NbRh2 intermetallic (space group Fd-3m); DFT-HSE06; K_0 266 GPa
ZrNiZnAl intermetallic (space group P-3m1); DFT-PBEsol; K_0 132 GPa